DFT results

Q: What does r²SCAN give for AgNd3SiS7 in P63 (temperature: 600 K)?
A: The median group speed of heat-carrying modes in the direction of poorest heat conduction is 1.6 km/s and the median lifetime of the phonons responsible for heat conduction along the hardest heat-flow direction is 7.6 ps.

Task: estimate the r²SCAN+rVV10 result for BiSiSe3 in R-3 (temperature: 300 K).
Answer: median heat-carrier speed in the most thermally conductive direction 1.5 km/s and median lifetime of heat-carrying phonons along the direction of highest thermal conductivity 27 ps

Task: estimate the r²SCAN+rVV10 result for LuSBr in Pmmn (at 300 K).
Answer: median heat-carrier speed in the most thermally conductive direction 1.5 km/s and median lifetime of heat-carrying phonons along the direction of highest thermal conductivity 18 ps

Task: estimate the r²SCAN result for MgPtB2O6 in R-3 (temperature: 300 K).
Answer: median group speed of heat-carrying modes in the direction of poorest heat conduction 2.0 km/s and median lifetime of the phonons responsible for heat conduction along the hardest heat-flow direction 24 ps